Calculated properties

Task: estimate the PBEsol result for Al5Re3Sm4(110) (C2221, orthorhombic).
Answer: surface energy γ 1.5 J/m^2